DFT results

LaFeSe3 (Pnma)
functional: PBEsol
E_form: -1.07 eV atom⁻¹